[PBE+U] Co1 I1 K1 O6 in P312: high-frequency dielectric constant = 4.59, lowest zone-centre optical mode frequency = 95 cm⁻¹, top of the phonon spectrum at Γ with the LO–TO correction applied = 683 cm⁻¹